Compound  Symmetry  Case  Functional  Remark  Result
tetragonal Mg3BN3  P4/mmm  -  r2SCAN+rVV10  -  onset of strong absorption (10 per μm) 3.778 eV; reflectance at 589 nm 13.76 %; refractive index at 589 nm 2.168; extinction coefficient at 589 nm 0.138; refractive index at 193 nm 2.304; extinction coefficient at 193 nm 0.756
hexagonal Pt2Fe  P-62m  (10-10) facet, 6.4-Å-thick slab  HSE06 hybrid DFT  -  calculated band gap 0.00 eV
monoclinic Al2Sc3YN6  Cm  -  HSE06 hybrid DFT  -  bulk modulus 211 GPa
wurtzite CdS  -  Zr_Cd defect, 1 in every 18 substituted  r2SCAN meta-GGA  doubtful  substitution energy 0.08 eV